DFT results

## La2PtBiSb (R3m)
r2SCAN+D4 results
net spin moment: 0.00 μB/atom

## ScCr2Zn (P4mm)
r²SCAN results
computed band gap: 0.00 eV

## PbBr2 (Fm-3m), (331) surface
r²SCAN results
surface formation energy: 0.15 J/m^2

## AgCu7Ir8Re8S32(001) surface (I-42m)
r²SCAN results
remark: may be polar
surface formation energy: 0.91 J/m^2

## BaCoZnAs2 (Imma)
r²SCAN results
maximum magnetic moment on an individual atom: 1.93 Bohr magnetons
spontaneous magnetization: 0.00 T
abs((N_↑ − N_↓)/(N_↑ + N_↓)) at E_F: 0.00 %
energy of the lowest non-ferromagnetic order relative to the ferromagnetic state: -110 meV per magnetic atom

## CaCuSn (P63/mmc)
r²SCAN results
shear modulus: 28 GPa
Young's modulus: 71 GPa

## HfNbMn3Ge (P63mc)
r²SCAN results
cell volume per atom: 15.2 A^3/atom

## Cu5FeAl2Cr2O10 (C2/m)
r2SCAN+U results
shear modulus: 64 GPa
Young's modulus: 172 GPa

## CrSnSeO4 (P1)
r2SCAN+U+rVV10 results
cell volume per atom: 13.2 A^3/atom

## strontianite (SrCO3)
HSE06 results
computed band gap: 6.44 eV

## Sc2GeSe5 (P-1)
r²SCAN results
mass density: 4.43 g cm⁻³
decomposition energy (negative if stable): 17 meV per atom
cohesive energy E_c: 4.40 eV/atom

## Mn2FeS3 (P4/nmm)
GGA-PBEsol results
cell volume per atom: 15.4 A^3/atom